r²SCAN+rVV10 gives tetragonal Al2HfTi (space group P4/mmm) a formation energy of -0.41 eV/atom. PBEsol gives tetragonal BaClF5Si (space group I4mm) a formation energy of -3.21 eV/atom. LDA predicts that tetragonal Cu2HfZr (space group P4mm) has a formation energy of -0.14 eV/atom. r²SCAN+rVV10 gives orthorhombic Cu3MoN4 (space group Pmn21) a formation energy of 0.24 eV/atom. PBEsol gives tetragonal Cr8Ta3Zr (space group P-4m2) a formation energy of -0.10 eV/atom. PBEsol predicts that Zr6AuP2 (space group P-62m) has a formation energy of -0.86 eV/atom. r²SCAN gives monoclinic BrCs6H4I (space group C2/m) a formation energy of -0.82 eV/atom. PET-OMat-S+D3(BJ) (machine-learned potential) gives tetragonal MgN4Sc2Si (space group I-42m) a formation energy of -1.47 eV/atom. r²SCAN predicts that orthorhombic IrLa4Ru (space group Cmmm) has a formation energy of -0.49 eV/atom. optB88-vdW gives monoclinic Hf3N6Na2Zr (space group Cm) (remark: doubtful: it includes the strain energy of another functional's geometry) a formation energy of -1.87 eV/atom. MACE-MPA-0 (machine-learned potential) predicts that orthorhombic CuPS (space group Pmn21) has a formation energy of -0.06 eV/atom. r²SCAN gives triclinic O16Sn3Zr5 (space group P1) a formation energy of -2.97 eV/atom.